{"formula": "Pb2VO8Se2Cl", "sg": "P2_1", "xc": "r2SCAN+rVV10", "shear modulus [GPa]": 27, "Young's modulus [GPa]": 70}
{"formula": "B2 ScAl", "sg": "Pm-3m", "xc": "r2SCAN+rVV10", "volume [Å³/atom]": 19.0}
{"formula": "NbLi5O5", "sg": "P-1", "case": "(011) slab", "xc": "r2SCAN", "ionization energy [eV]": 5.88}
{"formula": "Zn3MnS4", "sg": "P3m1", "xc": "r2SCAN", "energy of formation [eV/atom]": -1.01}
{"formula": "TiHf2N2", "sg": "R-3m", "xc": "r2SCAN", "shear modulus [GPa]": 138, "Young's modulus [GPa]": 341}
{"formula": "BeCaSi2As4", "sg": "I-4", "xc": "AMSET without the carriers' screening of phonons (r2SCAN's bands fitted to HSE06's, with spin-orbit coupling)", "mobility of holes at 900 K by AMSET [cm²/(V s)]": 2, "peak power factor with holes at 900 K by AMSET [μW/(cm K²)]": 15.2, "Seebeck coefficient with 10¹⁹ holes per cm³ at 900 K by AMSET [μV/K]": 640, "peak figure of merit with holes at 900 K for an assumed lattice": 0.96, "mobility of holes at 900 K by AMSET along the second-best axis [cm²/(V s)]": 2, "rate at which polar phonons scatter holes in the pure crystal at 900 K [per ps]": 188.5}
{"formula": "GaInAg2O4", "sg": "C2/m", "case": "wavelength: 355, thickness: 2000, diameter: 80, bias: 5, gap: HSE06, bands: semilocal", "xc": "AMSET (on r2SCAN's bands)", "mobility of electrons in the photodiode [cm²/(V s)]": 246.3, "mobility of holes in the photodiode [cm²/(V s)]": 23.9}
{"formula": "Sn2MgCaAs4", "sg": "I-4", "xc": "r2SCAN+rVV10", "net moment [μB/atom]": 0.00}
{"formula": "Sc5GeS4", "sg": "I4/m", "xc": "r2SCAN", "London penetration depth without defects in r2SCAN, with any correction for spin-orbit coupling [nm]": 49, "coherence length without defects in r2SCAN, with any correction for spin-orbit coupling [nm]": 1360, "product of λ and the phonons' mean square energy in r2SCAN, with any correction for spin-orbit coupling [meV²]": 248, "logarithmic mean energy of the phonons that couple in r2SCAN, with any correction for spin-orbit coupling [meV]": 22.3}
{"formula": "ZnMg4Se5", "sg": "Cmc2_1", "case": "temperature: 300", "xc": "r2SCAN", "lattice thermal conductivity in its best direction at 300 K by the Boltzmann equation in r2SCAN [W/(m K)]": 14.00, "mean lattice thermal conductivity with one isotope of each element at 300 K by the Boltzmann equation in r2SCAN [W/(m K)]": 12.72, "share of the heat-carrying phonons' scattering that is by four-phonon collisions at 300 K by the Boltzmann equation in r2SCAN [%]": 14.3, "free path beyond which half of the heat is carried at 300 K by the Boltzmann equation in r2SCAN [nm]": 125.4, "lattice thermal conductivity along a at 300 K by the Boltzmann equation in r2SCAN [W/(m K)]": 10.33, "lattice thermal conductivity along b at 300 K by the Boltzmann equation in r2SCAN [W/(m K)]": 11.86}
{"formula": "ecandrewsite (zinc metatitanate)", "case": "temperature: 300", "xc": "Boltzmann equation in the hybrid HSE06", "mean lattice thermal conductivity at 300 K by the Boltzmann equation in HSE06 [W/(m K)]": 5.53, "lattice thermal conductivity in its worst direction at 300 K by the Boltzmann equation in HSE06 [W/(m K)]": 4.62, "ratio of the best direction's lattice thermal conductivity to the worst's at 300 K by the Boltzmann equation in HSE06": 1.29, "mean width of the phonons, as a share of their frequency, at 300 K by the Boltzmann equation in HSE06 [%]": 3.48, "share of the lattice thermal conductivity that is tunnelling between modes at 300 K by the Boltzmann equation in HSE06 [%]": 10.88}
{"formula": "PbSc3O", "sg": "Pm-3m", "xc": "r2SCAN+rVV10", "net moment [μB/atom]": 0.00}
{"formula": "Zr3Ba4O10", "sg": "I4/mmm", "xc": "r2SCAN", "density [g/cm³]": 6.10, "energy above competing phases [meV/atom]": 0, "cohesive energy [eV/atom]": 6.66}
{"formula": "CoAgPO4", "sg": "P-1", "xc": "r2SCAN+U", "bulk modulus [GPa]": 92}
{"formula": "BaSiP2", "sg": "I-42d", "case": "(110) surface", "xc": "r2SCAN", "surface energy [J/m2]": 0.53}
{"formula": "MgP2", "sg": "Pna2_1", "case": "temperature: 300", "xc": "HSE06", "lattice thermal conductivity along c at 300 K by the Boltzmann equation in HSE06 [W/(m K)]": 16.08}